* Ti4VFe5 (No. 123): r2SCAN meta-GGA logarithmic volume derivative of the magnetic moment 3.46, bulk modulus (K) 100 GPa
* MnFe2Al3 (No. 47): r2SCAN meta-GGA logarithmic volume derivative of the magnetic moment 0.91, bulk modulus (K) 125 GPa